First-principles data

Q: What does r²SCAN give for a Ga atom (bonded to 5 O; 2.67 Å from the defect) at interstitial H (charge +1; as a hydroxyl; nearest metals Ga at 2.3 Å, Ga at 2.4 Å, Zn at 2.4 Å, Ga at 2.7 Å and Ga at 2.8 Å) in amorphous Ga-Zn mixed oxide with a molar Ga-to-Zn ratio of 5:1 (remark: not checked against measurements; a learned potential made the glass; without the cell's charged background, about 0.2 eV higher per unit of positive charge; with the core hole its sign may differ)?
A: The initial-state Ga 1s binding-energy shift (relative to its element's mean in the defect-free film) is 0.35 eV and the initial-state Ga 1s binding-energy shift (relative to the same atom without the defect) is -0.17 eV.

Q: What does HSE06-D3(BJ)//r2SCAN+rVV10 give for tetrakis(tert-butoxo)hafnium adsorbed on a full inhibitor layer of butanethiol (bound by BuSH + OH* → C4H9S* + H2O; 3.3 per nm²) on amorphous HfO2 with 6.7 OH per nm² (1.19 nm² cell) (remark: not checked against measurements; crowded by its periodic images; one patch of a glass that a learned potential made)?
A: The molecular adsorption energy (negative if bound) is -1.11 eV.